DFT results

(100)-oriented murdochite-type Mg₆MnO₈ surface, terminated by Mg₂MnO₄ over O, from the bulk band edges; HSE06; ionization potential: 6.87 eV
(101)-oriented bismuth disulfide surface in P2₁, terminated by S over Bi, from the bulk band edges; r2SCAN+rVV10; ionization potential: 5.40 eV